First-principles data

| crystal | symmetry | method | B<sub>0</sub> [GPa] |
|---|---|---|---|
| CsIr<sub>3</sub>Te<sub>8</sub> | No. 2 | r2SCAN | 27 |